Calculations on the gas-phase ion-pair formation e⁻ + Si(SiMe3)F2 → Si(SiMe3)F⁺ + F⁻ + e⁻ with PBE0-D3(BJ)//ωB97X-D3(BJ) (remark: not checked against measurements) yield a thermodynamic threshold (T = 0 K) of 9.55 eV. With B2GP-PLYP-D3(BJ)//ωB97X-D3(BJ), we obtain for the gas-phase ion-pair formation e⁻ + MnMe(CO) → Mn(CO)⁺ + CH3⁻ + e⁻ (remark: not checked against measurements; spin-contaminated; a structure keeps a stray imaginary mode) a thermodynamic threshold (T = 0 K) of 8.58 eV.